DFT results

PBEsol gives YScIn₂Al₂N₆ [P3m1] a lattice constant a of 3.177 Å, a lattice constant c of 15.40 Å, a density of 6.186 g/cm³, a mean distance to the nearest neighbour of 2.203 Å, a shortest distance from Y to its first shell of neighbours of 2.321 Å and a longest distance from Y to its first shell of neighbours of 2.328 Å.